{"compound": "C2H6 on mono-Cl-terminated Si(100)-(2×1), both dimer atoms carrying one Cl each", "system": "undissociated, 0.85 molecules/nm²", "method": "r2SCAN+rVV10", "min. nonbonded d(H···Cl), H in adsorbate, Cl in surface [angstrom]": 3.07, "largest change in C-H bond length on adsorption [angstrom]": 0.001, "largest-magnitude change in C-C bond length on adsorption (signed) [angstrom]": 0.000}